Calculated properties

A (1 0 0)-oriented surface of FeMnSi₂ in P2₁, No. 4 (8.9 Å thick film) was studied in PBEsol, where its E_vac − E_F equals 4.26 eV.